Computed values

Mn3Si4 (space group I4/mmm) by DFT (r2SCAN) → imaginary part of the interband dielectric function at 0.5 eV 17, imaginary part of the interband dielectric function at 0.75 eV 12, imaginary part of the interband dielectric function at 1 eV 11, imaginary part of the interband dielectric function at 1.25 eV 12, imaginary part of the interband dielectric function at 1.5 eV 9.7, imaginary part of the interband dielectric function at 2 eV 17